Simulation summary

r2SCAN+rVV10//rev-vdW-DF2 predicts that the bond-breaking step that turns adsorbed SiClI3 into adsorbed SiClI2 plus iodine adatom on Co/Si-terminated CoSi2(110) (remark: the same calculation in rev-vdW-DF2 missed its lab check) has an activation barrier from the adsorbed reactant of 0.20 eV and an energy of the transition state relative to the gas-phase reactant of -1.04 eV.